Calculated properties

| crystal | space group | functional | result |
|---|---|---|---|
| C<sub>26</sub>H<sub>32</sub>F<sub>2</sub>S<sub>2</sub> | P-1 | r2SCAN+rVV10 shifted to the HSE06 gap | zero-frequency electronic refractive index 1.84; ε<sub>∞</sub> 3.40; refractive index n (λ = 589 nm) 1.97; long-wavelength refractive-index anisotropy 0.484; optical birefringence at 589 nm 0.726; absorption threshold for vertical transitions at α = 1 μm⁻¹ 2.99 eV |
| Y5Mg4Ag | P4/mmm | r²SCAN | mean Bader charge on yttrium atoms 1.12 e; mean Bader charge on magnesium atoms -0.91 e; mean Bader charge on silver atoms -1.93 e |
| Cs2Cu2F7 | C2/m | HSE | calculated band-gap energy 1.13 eV |
| SnNi<sub>6</sub>Ti | P4/mmm | r²SCAN | hyperbolic bandwidth 0.00 eV; mean ε2 over 800–2500 nm (interband only, no Drude term) 56 |